formula & space group & method & result \\
\hline
Ru$_2$MnGe & P4/mmm, No. 123 & r2SCAN & bulk resistivity times mean free path along the axis where the product is largest 18.7 ×10⁻¹⁶ Ω m²; spin polarization of the current 58 % \\
ordered Co$_3$Ge$_{0.5}$Si$_{0.5}$ & P4/mmm, No. 123 & r2SCAN & bulk resistivity times mean free path along the axis where the product is largest 9.57 ×10⁻¹⁶ Ω m²; spin polarization of the current 62 % \\
Sc$_4$AuGa$_3$ & P4/mmm, No. 123 & r2SCAN & bulk resistivity times mean free path along the axis where the product is largest 42.0 ×10⁻¹⁶ Ω m² \\
Y$_2$Mg$_3$Cu$_9$ & C222, No. 21 & r2SCAN & bulk resistivity times mean free path along the axis where the product is largest 15.0 ×10⁻¹⁶ Ω m² \\